First-principles data

Calculations on the Ta_Hf-La_Hf associate in ferroelectric orthorhombic hafnium oxide (charge -1, spin 1/2, about C1 symmetry, nucleus: Ta with 7 O at 1.94 to 2.26 Å, part of the defect and with the most spin) with PBEsol on HSE06 geometries (remark: the electron may be partly the host's own) yield a net spin on the atom (in its Voronoi cell) of 0.559 electrons.